According to DFT-HSE06, Pb substituting for In (site 7 of 7) in In7AsSb6 [Cm] (1 in 21) (remark: doubtful: it includes the strain energy of another functional's geometry) has a substitution energy of 1.2 eV.

At the HISS level, the (101) facet of Sr2Ag2In [P4/mbm] (9.4 Å slab) shows a density of states within about 0.2 eV of the Fermi level of 0.521 states/eV per atom.